Calculated properties

BaCaLi2P2 (space group P-3m1)
functional: DFT (PBEsol)
mh* (harmonic average over directions): 0.215 m_0
arithmetic mean of the Voigt and Reuss shear moduli: 35.55 GPa
Young's modulus (Voigt–Reuss–Hill average): 85.52 GPa
second-order elastic constant C11: 102.8 GPa
second-order elastic constant C12: 21.76 GPa

BSb (space group P42/mnm)
functional: hybrid DFT (HSE06)
theoretical direct gap Eg,dir: 1.336 eV